First-principles data

| Compound | Space group | Case | Theory | Remark | Density of states N(E) averaged over approximately EF ± 0.4 eV [states/eV per atom] |
|---|---|---|---|---|---|
| tetragonal As2 La1 O8 Sr1 | I4̄, tetragonal | substitutional tin on the arsenic site (Sn_As) (site 1 of 2), substituted fraction x = 1/4 | OFR2 | - | 0.859 |
| monoclinic C3 Hf1 N1 V2 Zr1 | P2/m, monoclinic | - | optB86b-vdW | doubtful: the cells may differ in a second way, such as a distortion that only some of them made, so their differences needn't come from the stated change | 0.415 |
| D022 titanium trialuminide | - | substitutional arsenic on the aluminum site (As_Al) (site 1 of 2), substituted fraction x = 1/27 | r2SCAN | - | 0.355 |
| trigonal C1 Hf3 N5 Zr3 | P3m1, trigonal | neutral nitrogen vacancy defect (Vac_N) (site 5 of 5), 36-site supercell | MS-B86bl | - | 0.263 |
| rhombohedral titanium tantalum carbide (Ti₃TaC₂) | R3̄m, rhombohedral | substitutional germanium on the carbon site (Ge_C) (next to 6 Ti), substituted fraction x = 1/8 | SOGGA | - | 0.702 |
| monoclinic yttrium palladium arsenide (YPdAs₂) | C2/m, monoclinic | - | PBEsol | doubtful: it relaxed to a cell whose proportions differ from the given one's by over 8% | 0.633 |
| monoclinic yttrium zirconium nitride (YZr₅N₆) | C2/m, monoclinic | - | WC | - | 0.306 |
| orthorhombic lanthanum osmium boride (LaOs₂B₂) | Fddd, orthorhombic | substitutional gallium on the boron site (Ga_B), substituted fraction x = 1/12 | r²SCAN+D3(BJ)+SOC | - | 0.446 |